Calculated properties

crystal & space group & system & theory & result \\
\hline
ZrRuBi & P-62m & at 2 GPa & GGA-PBEsol & lattice constant a 6.883 Å; lattice constant c 4.263 Å; density 11.43 g/cm³; mean distance to the nearest neighbour 2.771 Å; shortest distance from Ru to its first shell of neighbours 2.677 Å; longest distance from Ru to its first shell of neighbours 3.341 Å \\
Cu4SnN4 & P-43m, no. 215 & - & r²SCAN & lattice constant a 4.750 Å; density 6.646 g/cm³; mean distance to the nearest neighbour 2.032 Å \\
Sr2RuNbO6 & P4/mmm & -0.8% biaxial strain in the (110) plane & GGA-PBE & lattice constant a 4.030 Å; lattice constant c 7.910 Å; density 6.014 g/cm³; mean distance to the nearest neighbour 2.131 Å; shortest distance from Nb to its first shell of neighbours 1.943 Å; longest distance from Nb to its first shell of neighbours 2.015 Å \\
RhCuAl4 & I422, no. 97 & +1.2% uniaxial strain along [001] & GGA-PBEsol & lattice constant a 5.971 Å; lattice constant c 5.064 Å; density 5.047 g/cm³; mean distance to the nearest neighbour 2.553 Å; shortest distance from Al to its first shell of neighbours 2.563 Å; longest distance from Al to its first shell of neighbours 3.212 Å \\